At the PBEsol level, Ag2P4Sr3Zn2 in P-3m1 (-2.4% biaxial strain in the (10-10) plane) shows a volume of 20.9 Å³ per atom.

At the r2SCAN level, AgSe3SrY in Cmcm (+0.5% biaxial strain in the (100) plane) shows a volume of 26.0 Å³ per atom.